Calculated properties

Within DFT-HSE06, O_i near the a-HfO₂/a-InGa₃Zn₂O₈ interface (0.7 Å deep in the amorphous HfO₂ measured from interface #1, number of bonds: 1 to O for charge +2 e, 2 to Hf and 2 to Zn for charge -2 e) (remark: one site in one model; a metastable level; includes a wider rearrangement of the stack; not converged with the cell's size; this method missed its lab check) is found to have a thermodynamic charge-state transition energy (0/-1) measured from the valence band top of amorphous InGa₃Zn₂O₈ of 2.36 eV, an Ec − E(0/-1), amorphous InGa₃Zn₂O₈ of 0.50 eV, a thermodynamic charge-state transition energy (0/-1) measured from the valence band top of amorphous HfO₂ of 1.80 eV and an Ec − E(0/-1), amorphous HfO₂ of 3.75 eV.
substitutional N on an O site with added H near the amorphous Al₂O₃/amorphous InGa₃Zn₂O₈ interface (d_int = 6.3 Å (in a-InGa₃Zn₂O₈, from interface #1)) was studied in TASK (remark: one site in one model; one charge is only metastable; the glass itself may hold the carrier; the passivant doesn't stay bonded at the defect; includes a wider rearrangement of the stack; an unsure charge correction; the same calculation in HSE06 missed its lab check), where its thermodynamic charge-state transition energy (+4/+3) measured from the valence band top of amorphous InGa₃Zn₂O₈ equals 2.99 eV.